Simulation summary

At the r²SCAN level, orthorhombic Ca2Ni2O5 [Pbam] shows an incompressibility of 137 GPa.

According to r²SCAN, rhombohedral CCr2Os [R-3m] (spin-unpolarized) has an incompressibility of 329 GPa.